DFT results

SrBe2P2 (space group P-3m1, No. 164) was studied in PET-OMAD-S+D3(BJ) (machine-learned potential), where its lowest optical phonon frequency at Γ (imaginary shown as negative) equals 138.4 cm⁻¹, its directionally averaged lattice thermal conductivity κ_L at room temperature equals 20.06 W m-1 K-1, its lattice thermal conductivity perpendicular to the c axis at room temperature equals 23.53 W m-1 K-1, its κ_L along the c axis at room temperature equals 13.13 W m-1 K-1 and its average lattice thermal conductivity of the isotopically pure crystal at room temperature equals 20.18 W m-1 K-1.